First-principles data

Within PBE, Pd3Ge (Pm-3m) (remark: doubtful) is found to have a density of states within about 0.2 eV of the Fermi energy of 0.279 states/eV per atom.